[optB86b-vdW on r2SCAN geometries] Ta (tantalum metal) in P4_2/mnm, palladium interstitial migration (remark: not checked against measurements): formation energy of the highest transition state for Pd migration, referenced to bulk Pd = 3.50 eV
[RPBE on r2SCAN geometries] Ti (titanium) in P6_3/mmc, rhodium interstitial migration (remark: not checked against measurements): formation energy of the highest transition state for Rh migration, referenced to bulk Rh = 0.89 eV
[PBEsol on r2SCAN geometries] TiB2 (titanium diboride) in P6/mmm, iron interstitial migration (remark: not checked against measurements; may not be converged with the cell's size): formation energy of the highest transition state for Fe migration, referenced to bulk Fe = 7.67 eV
[PBEsol on r2SCAN geometries] HfB2 (hafnium diboride) in P6/mmm, vanadium interstitial migration (remark: not checked against measurements; may not be converged with the cell's size): formation energy of the highest transition state for V migration, referenced to bulk V = 12.16 eV
[RPBE on r2SCAN geometries] ZrB2 in P6/mmm, Ga migration by the interstitial mechanism (remark: not checked against measurements; may not be converged with the cell's size; a lower path may be missing): formation energy of the highest transition state for Ga migration, referenced to bulk Ga = 12.39 eV
[RPBE on r2SCAN geometries] TaN (tantalum mononitride) in P-62m, vanadium interstitial migration (remark: not checked against measurements; may not be converged with the cell's size): formation energy of the highest transition state for V migration, referenced to bulk V = 8.67 eV
[r2SCAN] Zr (zirconium) in P6_3/mmc, beryllium interstitial migration (remark: not checked against measurements): formation energy of the highest transition state for Be migration, referenced to bulk Be = 2.10 eV
[PBEsol on r2SCAN geometries] W (wolfram) in Pm-3n, nickel interstitial migration (remark: not checked against measurements): formation energy of the highest transition state for Ni migration, referenced to bulk Ni = 5.28 eV